First-principles data

r2SCAN run on GaTi₄O₃ (No. 164) finished: formation energy from the elements = -1.94 eV atom⁻¹
r²SCAN+rVV10 run on Cd₄Te₂SeS (No. 160) finished: formation energy from the elements = -0.60 eV atom⁻¹